## rhombohedral IrHf3Zr2 (R-3m)
MS-PBEl results
average volume per atom: 21 Å³ per atom

## rhombohedral Au8OF6 (R-3)
r2SCAN+D3(BJ)-ATM results
average volume per atom: 15 Å³ per atom

## orthorhombic Sc2C (Pnnm)
optB86b-vdW results
average volume per atom: 17 Å³ per atom

## Na3Ba3AsSb2 (P-62m)
GGA-PBEsol results
average volume per atom: 33 Å³ per atom